DFT results

Q: What does SG4 give for the (001) surface of LiPoO2Br [P21/m] (21.5 Å film)?
A: The ionization potential is 5.67 eV.